r²SCAN+rVV10 run on tetragonal P42/nmc ZrO2 with Ba and Mo substituting 3.12% and 3.12% of the cations, respectively, fully relaxed Zr30BaMoO64 supercell, one special quasi-random structure finished: effective coordination of Ba atoms = 7.9, mean bond length at Ba sites = 2.527 Å, effective coordination of Zr atoms = 6.5, mean bond length at Zr sites = 2.149 Å, effective coordination of Mo atoms = 4.0, mean bond length at Mo sites = 1.795 Å
r²SCAN+rVV10 run on polar Pca2₁ phase of Hf0.5Zr0.5O2 with 6.25 cat.% Ba and compensating vacancies on 3.12% of O sites, 0% biaxial strain relative to the polar phase's (111) plane, lowest-energy orientation for this phase, one Hf15Zr15Ba2O62 SQS cell finished: effective coordination of Ba atoms = 6.8, mean bond length at Ba sites = 2.607 Å, effective coordination of Hf atoms = 6.6, mean bond length at Hf sites = 2.126 Å, effective coordination of Zr atoms = 6.4, mean bond length at Zr sites = 2.138 Å